Within r²SCAN, monoclinic CdGeO₃ [P2₁/c, monoclinic] is found to have a magnetic moment of 0.00 μB per atom.
Within rev-vdW-DF2, rhombohedral ThLi₂Se₃ [R-3, rhombohedral] is found to have a magnetic moment of 0.00 μB per atom.
orthorhombic NaO₂ [Pnnm, orthorhombic] was studied in HSE, where its magnetic moment equals 0.00 μB per atom.
CoHfBr5F [P21] was studied in r2SCAN+U, where its magnetic moment equals 0.00 μB per atom.
Zr8Ti [Pmmm] was studied in r²SCAN, where its magnetic moment equals 0.00 μB per atom.
Within r²SCAN, rhombohedral BiLuO₃ [R-3, rhombohedral] is found to have a magnetic moment of 0.00 μB per atom.
tetragonal ZnLiPS₄ [I-4, tetragonal] was studied in GGA-PBE, where its magnetic moment equals 0.00 μB per atom.
orthorhombic RuFeO₄ [Cmmm, orthorhombic] was studied in r2SCAN+U, where its magnetic moment equals 0.36 μB per atom.
spinel ZnY₂Se₄ was studied in HSE06+D3, where its magnetic moment equals 0.00 μB per atom.
orthorhombic Li₂SiAs₂ [Pna2₁, orthorhombic] was studied in r²SCAN, where its magnetic moment equals 0.00 μB per atom.
rhombohedral Zn₄AgAs₃ [R-3m, rhombohedral] was studied in GGA-PBE, where its magnetic moment equals 0.00 μB per atom.
tetragonal Ga₂BaF₈ [P4/mmm, tetragonal] was studied in r2SCAN+rVV10, where its magnetic moment equals 0.00 μB per atom.
Within r²SCAN, tetragonal Na₄SiO₄ [I-4, tetragonal] is found to have a magnetic moment of 0.00 μB per atom.
monoclinic Bi₂AsS₂ [C2/m, monoclinic] was studied in vdW-DF-cx, where its magnetic moment equals 0.00 μB per atom.
monoclinic AgO was studied in r2SCANh, where its magnetic moment equals 0.00 μB per atom.
Within r²SCAN, orthorhombic Li₃AsF₆ [Fmm2, orthorhombic] is found to have a magnetic moment of 0.00 μB per atom.
Within r2SCAN+rVV10, tetragonal RuBaP [P4/nmm, tetragonal] is found to have a magnetic moment of 0.00 μB per atom.
Within r2SCAN+rVV10, PbPdF6 [R-3] is found to have a magnetic moment of 0.00 μB per atom.
Within r²SCAN, rhombohedral Ga₇Li₃ [R-3m, rhombohedral] is found to have a magnetic moment of 0.00 μB per atom.
NbS₃-I was studied in HSEsol, where its magnetic moment equals 0.00 μB per atom.
tetragonal GaIrRhNpSi [P4/nmm, tetragonal] was studied in r²SCAN, where its magnetic moment equals 0.00 μB per atom.
Within r2SCAN+U, Ba2CoTiO6 [P-3m1] is found to have a magnetic moment of 0.00 μB per atom.
Within GGA-PBE, monoclinic Sn₂Ni₂Y [P2₁/m, monoclinic] is found to have a magnetic moment of 0.00 μB per atom.
tetragonal Na₂K₅O₂F₃ [I4/mmm, tetragonal] was studied in r²SCAN, where its magnetic moment equals 0.00 μB per atom.